We ran r²SCAN on CuCrVS4 (Imma) and found that its density is 4.10 g/cm³, its energy above competing phases is 4 meV/atom, its cohesive energy is 4.36 eV/atom and its states at Fermi level is 0.33 per eV per atom.